We ran MACE-MPA-0 (machine-learned potential) on Cs2Y2S3O [Pm] and found that its lowest optical-branch frequency at the BZ center (negative for an imaginary mode) is 37.08 1/cm.

When BaO2 [I4/mmm] (on the lattice of SrO2) is calculated with MACE-MPA-0 (machine-learned potential), the bulk elastic modulus is 156 GPa. As measured, unstrained BaO2 (I4/mmm) has a bulk modulus of 105 GPa.